DFT results

r2SCAN gives an O atom (bonded to 1 Si at 1.64 Å and 2 W at 2.18 Å; 1.7 Å into the amorphous SiO2 from the electrode's outer plane) in a stack of amorphous SiO2 between W(110) electrodes with 1.8 more O per nm² (remark: one small model of the interface; the stack has a lower, rebuilt form) a Bader partial charge q of oxygen (ground state) of -1.47 e and a screening charge (electrons gained) on the core-hole atom in bands within roughly 1 eV of E_F of -0.03.

r2SCAN gives selenium substituting for oxygen in baddeleyite (ZrO2) (defect charge 0, O site with CN = 3, host d(O–Zr) = 2.05–2.16 Å) a Bader partial charge q on one oxygen atom lying 4.1 Å from the defect center of -1.35 e and a Bader partial charge q on one oxygen atom lying 4.4 Å from the defect center of -1.34 e.